Ag3RhCo6 [P3m1], on the lattice of Ir3RhCo6; GGA-PBEsol; mean density of states in a window of roughly ±0.2 eV centred on EF: 0.954 states/eV per atom; DOS spin polarization near EF: -46.97 %; maximum site-projected spin moment: 1.750 μB
SrSnSe2 [Pmc21]; vdW-DF (remark: doubtful); orientationally averaged effective hole mass (harmonic average): 0.165 m0
MgNb2S4 [Pnnm, #58]; MN15; calculated direct band gap: 2.962 eV
Ce2Cu2Cd [Immm]; PBEsol+SOC; mean density of states in a window of roughly ±0.2 eV centred on EF: 2.635 states/eV per atom; maximum site-projected spin moment: 0.598 μB; largest orbital moment magnitude on any atom: 0.310 μB
LiCu8 [I4/mmm]; HSE; cell volume per atom: 12.0 Å3/atom
KCoO2 [P6_3/mmc, #194]; GGA-PBEsol; Debye temperature derived from elastic moduli: 614.1 K
Hf2TiS5Se [P3m1]; MN15-L; orientationally averaged effective hole mass (harmonic average): 0.334 m0; median optical transition energy E_med: 3.813 eV
Bi5SbS4Te5 [P3m1, #156], ε_biax = +2% in the (0001) plane; LDA; calculated direct band gap: 0.169 eV
CsLiHgF6 [P-31m, #162]; PET-MAD-S 1.6 (machine-learned potential); transverse sound velocity vt of the polycrystalline aggregate: 1.121 km s⁻¹; Debye temperature derived from elastic moduli: 142.8 K
Na2CuSbS4 [Pmm2]; BEEF-vdW; mean density of states in a window of roughly ±0.4 eV centred on EF: 0.503 states/eV per atom; DOS spin polarization near EF: -27.31 %; maximum site-projected spin moment: 0.296 μB
Cu2Au3Ge [Cmmm, #65], in the unit cell of Cu2Au3Sn; GGA-PBEsol; mean density of states in a window of roughly ±0.2 eV centred on EF: 0.324 states/eV per atom
Ti5FeZn4 [P4/mmm]; PBEsol+SOC; total magnetic moment per atom: 0.02 μB per atom
body-centered cubic Pd; GGA-PBEsol; mean density of states in a window of roughly ±0.2 eV centred on EF: 1.249 states/eV per atom; average electron speed at the Fermi level: 4.896 10⁵ m/s
ordered FeSi0.25Ge0.75 [Cm, #8], nonmagnetic calculation; WC; mean density of states in a window of roughly ±0.4 eV centred on EF: 1.192 states/eV per atom
CaCoNiSiGe [P4mm, #99]; r²SCAN; mean density of states in a window of roughly ±0.4 eV centred on EF: 0.545 states/eV per atom
MnRh5Cu2 [I4/mmm, #139], (100) plane strained biaxially by +1.6%, remaining dimensions unchanged; HSEsol; calculated bandgap: 0.00 eV
ordered Ta0.5Nb0.5Pd3 [P-6m2, #187], ε_biax = -2% in the (11-20) plane; HSE; calculated bandgap: 0.00 eV
Ga4BNAs4 [Imm2, #44]; GGA-PBEsol; mean density of states in a window of roughly ±0.2 eV centred on EF: 0.113 states/eV per atom
Cd2Be3Te5 [I-4m2, #119]; r²SCAN; E_f: -0.45 eV per atom
Gd2S3-type Y2O3, -3% uniaxial deformation along [010]; BEEF-vdW; calculated bandgap: 2.92 eV; vs observed: unstrained Y2O3 (cubic, Ia-3): band gap = 5.6 eV
CaWSe4 [I4_1/a, #88]; GW (G0W0@r2SCAN); lowest photon energy hν with α ≥ 10 μm⁻¹: 2.166 eV; reflectivity at 589 nm: 32.30 %; n(589 nm): 3.592; optical extinction coefficient at a wavelength of 589 nm: 0.370; n(193 nm): 1.746; optical extinction coefficient at a wavelength of 193 nm: 1.762
Co2PdSe4 [P1, #1], ordered, space group P1; r²SCAN; ρ: 7.325 g/cc; average nearest-neighbor distance ⟨dNN⟩: 2.386 Å; lattice parameter a: 6.465 Å; cell parameter along the b axis: 6.630 Å; lattice parameter c: 7.179 Å
ordered GaP0.75Sb0.25 [I-42m, #121]; PET-OMat-S (machine-learned potential); E_f: -0.31 eV per atom
TaV2Mo2Si10 [I4/mmm, #139]; LDA (remark: doubtful: it includes the strain energy of another functional's geometry); E_f: -0.54 eV per atom
Be4ZnTe5 [I-4m2, #119]; mBJ; orientationally averaged effective hole mass (harmonic average): 0.375 m0; median optical transition energy E_med: 5.612 eV
Ta3SnGe5 [C2, #5]; MACE-MPA-0 (machine-learned potential); shear modulus (VRH average): 100.1 GPa; Young's modulus E in the Hill approximation: 254.6 GPa; VRH Poisson's ratio: 0.271; longitudinal sound speed in the polycrystalline material: 5.351 km s⁻¹; transverse sound velocity vt of the polycrystalline aggregate: 2.998 km s⁻¹; Debye temperature derived from elastic moduli: 386.6 K
C2H3P [Cmc2_1, #36]; PET-OMat-S+D3(BJ) (machine-learned potential) (remark: doubtful: it relaxed to a cell whose proportions differ from the given one's by over 8%); lowest q = 0 optical phonon frequency ν_opt (minus sign if imaginary): 65.21 cm⁻¹
LuNi2Ge2 [I4/mmm, #139], in the unit cell of UNi2Ge2; GGA-PBEsol; mean density of states in a window of roughly ±0.4 eV centred on EF: 0.652 states/eV per atom
RhCuAl2 [P4/mmm, #123]; WC; incompressibility: 164 GPa
ordered ZrVSi0.5Ge0.5 [I4mm, #107]; PET-OMat-S (machine-learned potential); E_f: -0.71 eV per atom
K3NbSe2Te2 [Fmm2]; TM (remark: doubtful: it includes the strain energy of another functional's geometry); E_f: -0.95 eV per atom
rhombohedral BiFeO3 [R3c, #161], ε_biax = -1% in the (11-20) plane; WC; total magnetic moment per atom: 0.00 μB per atom; vs observed: BiFeO3 (perovskite): saturation moment per atom = 0.01 μB (in a saturating field, 5 K, weak ferromagnetism of canted antiferromagnet, epitaxial film, SQUID magnetometry)